According to DFT-r2SCAN, Ge on Ga's site next to a vacancy of O in beta-Ga2O3 in C2/m (remark: Ge_Ga–v_O(+3) is lower with its parts further apart) has an association energy (positive if bound) for Ge_{Ga}^+ + V_{O}^2+ ⇌ (Ge_{Ga}-V_{O})^3+ of -0.80 eV.
At the DFT-r2SCAN level, F on O's site next to F on O's site in ZrSiO4 in I41/amd (remark: F_O–F_O(0) is lower with its parts further apart; the host may rearrange around F_O–F_O(0); the host may rearrange around F_O(-1)) shows an association energy (positive if bound) for F_{O}^- + F_{O}^+ ⇌ (F_{O}-F_{O})^0 of 0.76 eV.
According to DFT-HSE06, C on N's site next to a vacancy of N in h-BN in P63/mmc (remark: C_N–v_N(0) is lower with its parts further apart) has an association energy (positive if bound) for C_{N}^- + V_{N}^+ ⇌ (C_{N}-V_{N})^0 of 1.55 eV.
At the DFT-HSE06 level, Ba on Hf's site next to C on O's site in monoclinic HfO2 in P21/c (remark: Ba_Hf–C_O(-2) is lower with its parts further apart) shows an association energy (positive if bound) for Ba_{Hf}^2- + C_{O}^0 ⇌ (Ba_{Hf}-C_{O})^2- of 1.51 eV.